Computed values

Within r2SCAN meta-GGA, HgCd4MgSe4S2 in Cm is found to have a hole effective mass mh* harmonically averaged over directions of 0.312 m_e and a mixing energy relative to MgCd4HgSe6 and MgCd4HgS6 in the Cm structure of 11.86 meV per atom. An atomically thin sheet of monoclinic GeP (1 monolayer) was studied in r2SCAN+D3(BJ), where its hole effective mass mh* harmonically averaged over directions equals 1.387 m_e.